AgCs3Ge4 [No. 115] by r²SCAN -> average volume per atom 38.2 Å3/atom
BaKGe6 [No. 187] by r²SCAN+rVV10 -> ω_p,max 9.47 eV, ω_p,max/ω_p,mid 4.8
ScMnB2 [Pnma] by r²SCAN -> crystallographic density D_x 4.71 g/cm^3, decomposition energy (negative if stable) 62 meV per atom, cohesive energy of the solid 5.52 eV per atom, density of states at the Fermi energy 0.31 per eV per atom
SnSO4 [No. 62] by r²SCAN+rVV10 -> crystallographic density D_x 4.31 g/cm^3, decomposition energy (negative if stable) 54 meV per atom, cohesive energy of the solid 4.51 eV per atom; vs experimental value: density 4.15 g/cm³